formula  space group  case  theory  remark  result
Ta5Nb4  Fmmm  -2.25% uniaxial strain parallel to [010]  r²SCAN  -  D(E) averaged from about 0.2 eV below to about 0.2 eV above EF 1.306 states/eV per atom
AgCuSe2  P21/c  -  WC  -  D(E) averaged from about 0.2 eV below to about 0.2 eV above EF 0.349 states/eV per atom
TiAlMo5  Fmm2  at 1.5 GPa  GGA-PBEsol  -  D(E) averaged from about 0.2 eV below to about 0.2 eV above EF 0.720 states/eV per atom
CoCu2Al3  P-3m1  -  GGA-PBEsol  -  D(E) averaged from about 0.2 eV below to about 0.2 eV above EF 0.293 states/eV per atom
Y5CoLi4  P4/mmm  -  HSE  -  D(E) averaged from about 0.2 eV below to about 0.2 eV above EF 0.700 states/eV per atom; DOS spin polarization near EF -2.43 %; largest atomic spin magnetic moment 1.758 μ_B
Ta3NiGe2Si2  Pmm2  -  r2SCAN-L  -  D(E) averaged from about 0.2 eV below to about 0.2 eV above EF 0.378 states/eV per atom
γ-FeSi2  -  applied [110]–[001] shear of +3%  LDA  -  D(E) averaged from about 0.2 eV below to about 0.2 eV above EF 0.848 states/eV per atom; average vF 4.104 10⁵ m/s
UAgSi  P63/mmc  -  GGA-PBEsol  -  D(E) averaged from about 0.2 eV below to about 0.2 eV above EF 1.336 states/eV per atom; DOS spin polarization near EF 27.23 %; shear modulus (VRH average) 51.05 GPa; Young's modulus (Voigt–Reuss–Hill average) 133.9 GPa; elastic stiffness c11 182.7 GPa; elastic stiffness c12 119.0 GPa
La3PbN2  I4/mmm  with the lattice vectors of La3SnN2  revTPSS  -  D(E) averaged from about 0.2 eV below to about 0.2 eV above EF 0.581 states/eV per atom
WRu8  I4/mmm  applied [001]–[110] shear of +4.5%  r²SCAN  -  D(E) averaged from about 0.2 eV below to about 0.2 eV above EF 1.058 states/eV per atom; strain energy 20.51 meV atom⁻¹; shearing stress 10.59 GPa
YNi2Zn  Pmma  applied [100]–[001] shear of +2.4%  r²SCAN  -  D(E) averaged from about 0.2 eV below to about 0.2 eV above EF 0.672 states/eV per atom; strain energy 0.463 meV atom⁻¹; shearing stress 0.515 GPa
Ta2MoS4Se2  P-6m2  +1.5% biaxial strain in the (0001) plane  LDA  -  D(E) averaged from about 0.2 eV below to about 0.2 eV above EF 0.594 states/eV per atom; strain energy 6.469 meV atom⁻¹; avg. in-plane stress (+ = tension) 3.576 GPa
MgLaPt2Al2  P-3m1  -  HSE  -  D(E) averaged from about 0.2 eV below to about 0.2 eV above EF 0.492 states/eV per atom
Fe4CoAl2  R-3m  -  r²SCAN  -  D(E) averaged from about 0.2 eV below to about 0.2 eV above EF 0.635 states/eV per atom; DOS spin polarization near EF -37.75 %; largest atomic spin magnetic moment 2.549 μ_B
CsTaCl3  P63/mmc  -  TASK  doubtful: the k-mesh, or the interpolation on it, may be too coarse  D(E) averaged from about 0.2 eV below to about 0.2 eV above EF 0.027 states/eV per atom
RuIrO4  Cmmm  +2% uniaxial strain parallel to [010]  OFR2  -  D(E) averaged from about 0.2 eV below to about 0.2 eV above EF 0.472 states/eV per atom; strain energy 5.340 meV atom⁻¹; uniaxial tensile stress (negative in compression) 8.296 GPa
SrCuO2  Cmcm  [001] axis strained by -3.6%, remaining dimensions unchanged  HSE  -  D(E) averaged from about 0.2 eV below to about 0.2 eV above EF 0.105 states/eV per atom
Ta2Mn  I4/mmm  -  HSEsol+SOC  -  D(E) averaged from about 0.2 eV below to about 0.2 eV above EF 0.255 states/eV per atom; average vF 7.598 10⁵ m/s
BaAgAl6  P4/mmm  -  PBEsol+D3  -  D(E) averaged from about 0.2 eV below to about 0.2 eV above EF 0.293 states/eV per atom
Fe3GeO4  I-42m  under 1.5 GPa pressure  r²SCAN  not the ground state  D(E) averaged from about 0.2 eV below to about 0.2 eV above EF 0.355 states/eV per atom; DOS spin polarization near EF -100 %; largest atomic spin magnetic moment 3.601 μ_B
Sc2NbB6  P6/mmm  -  LDA  -  D(E) averaged from about 0.2 eV below to about 0.2 eV above EF 0.189 states/eV per atom
WC-type RuB  -  +1.6% uniaxial strain parallel to [11-20]  optB88-vdW  -  D(E) averaged from about 0.2 eV below to about 0.2 eV above EF 0.306 states/eV per atom; average vF 6.188 10⁵ m/s; strain energy 3.321 meV atom⁻¹; uniaxial tensile stress (negative in compression) 6.411 GPa
SrCd2Sn2  P21/m  on the lattice of SrZn2Sn2  r²SCAN  -  D(E) averaged from about 0.2 eV below to about 0.2 eV above EF 0.156 states/eV per atom; shear modulus (VRH average) 28.12 GPa; Young's modulus (Voigt–Reuss–Hill average) 76.38 GPa; Poisson's ratio (Hill) 0.358; polycrystalline longitudinal sound velocity 4.116 km/s; polycrystalline transverse sound velocity 1.935 km/s
HfSe2  P63/mmc  -  WC  -  D(E) averaged from about 0.2 eV below to about 0.2 eV above EF 0.180 states/eV per atom